First-principles data

[r2SCAN+rVV10] hydroxylated bixbyite Y2O3(111), OH_br density = 3.1 nm⁻² (br = bridging), reaction O-Y(C5H5)2* + H2O → O-Y(C5H5)(OH)* + CpH (co-reactant's ligand exchange; following O-H* + YCp3 → O-Y(C5H5)2* + CpH; the grafted Y is bonded to one O and one OH of the surface), surface supercell of 1.94 nm²: interatomic distance of the newly created Y-O bond in the reaction product = 2.13 Å